Pt3S2O2 in P4232 by LAK (remark: doubtful) → density of states within about 0.4 eV of the Fermi level 0.782 states/eV per atom
Ru3RhAl4 in P4/mmm by r2SCAN+SOC (remark: doubtful: it includes the strain energy of another functional's geometry) → formation energy -0.85 eV per atom